crystal & symmetry & system & functional & remark & result & experiment \\
\hline
hexagonal NbS$_{2}$Sn & #194 & Ga atom occupying a Sn lattice site, substitution level 1/8 & PBE & - & substitution energy 0.13 eV & - \\
trigonal S$_{6}$TaTe$_{2}$W$_{3}$ & #156 & neutral Te-on-S antisite defect (site 3 of 6), pure-element reservoirs, 36-atom supercell & r2SCAN+D3(BJ)-ATM+SOC & doubtful: it includes the strain energy of another functional's geometry & formation energy 1.84 eV & - \\
Hf2Zr2C3N & R-3m & neutral N-on-C antisite (next to 3 Hf and 3 Zr), 32-atom cell & PBEsol & - & density of states within about 0.4 eV of the Fermi level 0.188 states/eV per atom & - \\
cinnabar-type cadmium telluride & - & Mn atom occupying a Cd lattice site, 16.7% Mn substitution & r2SCAN+rVV10 & - & net spin moment of the cell 5 μB; largest spin moment on one atom 4.409 μB & - \\
MoSi2-type AlAu$_{2}$ & #139 & (001) slab, 13.1 Å slab & PET-OMAD-S (machine-learned potential) & - & surface energy 1.44 J/m2 & - \\
cinnabar-type mercury telluride & - & +2.25% biaxial strain in the (0001) plane & PBE & - & calculated widest gap near the Fermi level 0.407 eV; calculated gap between filled and empty levels 0.407 eV & unstrained HgTe (F-43m): band gap = 0.0 eV (300 K) \\
tetragonal Li$_{4}$Ti$_{3}$Zr & #107 & - & PET-OMat-S (machine-learned potential) & - & volume 19.4 Å³/atom & - \\
tetragonal BaBiBrO$_{2}$ & #107 & (100) slab, 8.1 Å slab & PBE+D3(BJ) & - & surface energy 0.75 J/m2 & - \\
monoclinic AlIn$_{4}$P$_{3}$Sb$_{2}$ & #8 & - & PBEsol & - & volume 27.5 Å³/atom & - \\
orthorhombic Ge$_{2}$Si & #31 & neutral Si-site vacancy (site 1 of 2), supercell of 24 atoms, under germanium-rich conditions & r²SCAN & doubtful & formation energy 2.84 eV & - \\
bcc molybdenum & - & - & PBE & - & lattice constant a 3.160 Å; density 10.10 g/cm³; mean distance to the nearest neighbour 2.737 Å; shortest distance between two atoms 2.737 Å & a = 3.15 Å, density = 10.2 g/cm³ (cubic) \\
Ca2PtZn & Amm2 & (010) surface, 8.4 Å film & PBE & - & work function 3.01 eV & - \\
rhombohedral CoGe$_{2}$NiSi$_{2}$ & #160 & (11$\bar{2}$0) slab, 5.8 Å slab & PBE & doubtful: it includes the strain energy of another functional's geometry & surface energy 1.15 J/m2 & - \\
6H-SiC & P63mc & N substituting for C (site 2 of 3), 16.7% N & PBEsol & - & lattice constant a 3.082 Å; lattice constant c 14.94 Å; mean distance from the doped site to its 4 nearest neighbours 1.874 Å; change in volume per atom -1.478 % & - \\
tetragonal cesium aluminate (CsAlO$_{2}$) & #141 & Ge atom occupying an Al lattice site, -1% biaxial strain in the (001) plane, 1/8 doping & LDA & doubtful: a missing or small moment may come from starting with too little spin, or none & calculated widest gap near the Fermi level 3.374 eV; calculated gap between filled and empty levels 0.000 eV & - \\
Sr2TiNbO6 & Fm-3m & - & r²SCAN & - & density of states within about 0.4 eV of the Fermi level 0.215 states/eV per atom & - \\